Calculated properties

GeH$_{2}$(NH$_{2}$)⁺ formation from gas-phase GeH$_{3}$(NH$_{2}$) (e⁻ + GeH$_{3}$(NH$_{2}$) → GeH$_{2}$(NH$_{2}$)⁺ + H + 2e⁻) / PBE0-D3(BJ)//ωB97X-D3(BJ) (remark: not checked against measurements) / thermochemical threshold at 0 K: 10.17 eV
H$_{3}$PO$_{4}$-assisted Si(NHSiH$_{3}$)$_{3}$-NH$_{2}$ + H2O reaction (aqueous Si–N cleavage, silicon nitride cluster model), 3 additional explicit water molecules, 1 M etchant, associative mechanism / PBE0-D3(BJ)/SMD//B3LYP-D4 (remark: this method missed its lab check; the change with temperature is unreliable; ωB97M-V's Si-N barriers are far below those from measured etch rates) / base-10 logarithm of the per-bond Eyring rate in s⁻¹ at 80 °C and an etchant concentration of 1 mol L⁻¹: 4.2 / base-10 logarithm of the per-bond Eyring rate in s⁻¹ at 160 °C and an etchant concentration of 1 mol L⁻¹: 5.8
gas-phase reaction Hf(CH3)2Cp2 → Hf(CH3)2Cp + Cp / ωB97M(2)//PBE0-D3(BJ) (remark: not checked against measurements) / molar reaction enthalpy at 298 K: 460.0 kJ/mol
dissociation of adsorbed cyclo[C(CH$_{2}$CH$_{3}$)(SiCl$_{2}$)CHCHCHCH] into adsorbed EtCp and SiCl$_{2}$ on the Si-terminated (111) surface of CoSi$_{2}$ / rev-vdW-DF2 (remark: not checked against measurements) / ΔE$_{r}$ (each adsorbed species calculated separately): -0.21 eV
amorphous In-Ga-Zn oxide (In:Ga:Zn = 5:1:6), O atom (bonded to 2 In and 2 Zn; 2.94 Å from the defect) at an O vacancy (charge +2; the missing O was bonded to 3 In; nearest metals In at 2.3 Å, In at 2.5 Å, In at 3.0 Å, In at 3.2 Å and In at 3.3 Å) / LAK on r2SCAN geometries (remark: such values missed their lab check; a learned potential made the glass; includes a lasting rearrangement of the glass) / electric quadrupole coupling constant C_Q of the O-17 nucleus: -1.70 MHz
non-crystalline Ga-Zn oxide of metal composition Ga:Zn = 2:1, O atom (bonded to 2 Ga and 1 Zn; 3.17 Å from the defect) at an O vacancy holding one H (charge +1; as H on metal; the missing O was bonded to 3 Ga; nearest metals Ga at 1.9 Å, Ga at 2.4 Å, Ga at 2.6 Å, Ga at 3.0 Å and Zn at 3.3 Å) / HSE06 on r2SCAN geometries (remark: such values missed their lab check; a learned potential made the glass; includes a lasting rearrangement of the glass) / electric quadrupole coupling constant C_Q of the O-17 nucleus: 4.40 MHz
clean Pt(111), C atom (in C9H9O3Ru; bonded to 2 H, C and Ru; C-C 1.44 Å, C-Ru 2.20 Å) of the adsorbed product of the step Ru(dmbd)(CO)3 → C9H9O3Ru* + H* (Ru(dmbd)(CO)3 dissociates at a C-H bond of one of the diene's methyls; dmbd = 2,3-dimethylbutadiene), coverage 0.94 × 10¹⁴ cm⁻² / r2SCAN ΔSCF on r2SCAN+rVV10 geometries (remark: not checked against measurements; the program warned about the relaxation's electronic state; the product may have lower forms) / core-level C 1s binding-energy shift (relative to C bonded to 2 H, C and Ru in gaseous Ru(dmbd)(CO)3, after adding the adsorbate-free surface's work function): -0.73 eV / initial-state part of the C 1s shift (relative to C bonded to 2 H, C and Ru in gaseous Ru(dmbd)(CO)3, after adding the adsorbate-free surface's work function): 1.49 eV / final-state (screening) part of the C 1s shift (relative to C bonded to 2 H, C and Ru in gaseous Ru(dmbd)(CO)3, after adding the adsorbate-free surface's work function): -2.22 eV
clean p(2×2)-reconstructed Si(100) surface with asymmetric (buckled) dimers after uptake of 6.8 HBr/nm², removal of one surface atom as SiHBr2(g), 1.18 nm² supercell / RPBE//r2SCAN+rVV10 (remark: not checked against measurements; a rebuilt layer, which a real surface needn't reach; an upper bound) / removal energy at the easiest site found, with any ligands taken from the surface: 1.72 eV
aqueous cleavage of the Si-As bond of SiH2(OH)-AsH2 (a cluster model of arsenic-doped silicon) by OH⁻, 3 additional explicit water molecules, 1 M etchant, associative mechanism / r2SCAN-D4/SMD//B3LYP-D4 (remark: this method missed its lab check) / complexation free energy at 25 °C (reactant complex minus separated reactants): -16.5 kJ/mol / ΔG‡(TS1) vs. separated reactants (Si–O formation + H transfer, 25 °C): 37.0 kJ/mol / ΔG of the first intermediate (adduct) vs. separated reactants at 25 °C: 0.2 kJ/mol / ΔG of the second intermediate vs. separated reactants (bond broken, new group bound to the center, 25 °C): -37.1 kJ/mol / Gibbs free energy change at 25 °C from the isolated reactants to the third transition state (transfer of hydrogen): -30.8 kJ/mol / G(product complex) − G(separated reactants) at 25 °C: -74.2 kJ/mol
tetragonal BaTiO$_{3}$, sulfur substituting for oxygen (S$_{\mathrm{O}}$), substitutional site 1b, coordination number 2 with Ti ligands, mean bond length at the site 2.05 Å / HSE06 (remark: the perfect host is probably unstable at 0 K; this charge state isn't settled) / shortest S–O separation, defect charge +4: 1.57 Å / displacement of S from the lattice site in charge state +4: 0.11 Å / shortest S–O separation, defect charge +2: 1.68 Å / displacement of S from the lattice site in charge state +2: 0.18 Å / shortest S–Ti separation, defect charge 0: 2.28 Å / displacement of S from the lattice site in charge state 0: 0.09 Å
gas-phase reaction AgMe → Ag + Me / CCSD(T)//PBE0-D3(BJ) / BDE at 298 K: 185.7 kJ/mol
tetragonal LaIrIn$_{5}$ in P4/mmm, No. 123, r2SCAN lattice parameters and atomic positions / PBEsol / ρ₀λ product along a (constant mean free path approximation): 15.6 ×10⁻¹⁶ Ω m² / ρ₀λ product along c (constant mean free path approximation): 23.5 ×10⁻¹⁶ Ω m² / resistivity times electron mean free path (same λ for all states, from the directional mean of the conductivity): 17.6 ×10⁻¹⁶ Ω m²